Simulation summary

| crystal | method | remark | result |
|---|---|---|---|
| one Zn atom on suspended graphene with a H-saturated double vacancy, each of its 4 edge atoms bearing one H | HSE06+rVV10 on r2SCAN+rVV10 geometries | the same calculation in r2SCAN+rVV10 missed its lab check | binding energy (at its deepest site, against the free atom, positive if bound) 0.18 eV; energy relative to the free atom (at the transition state for passing through) 2.58 eV; energy relative to an adatom on the pristine sheet (at its deepest site) -0.03 eV; energy relative to an adatom on the pristine sheet (at the transition state for passing through) 2.73 eV |
| one Pd atom on free-standing pristine monolayer 1H-MoS2 | HSE06+rVV10 on r2SCAN+rVV10 geometries | the same calculation in r2SCAN+rVV10 missed its lab check | binding energy (at its deepest site, against the free atom, positive if bound) 2.15 eV |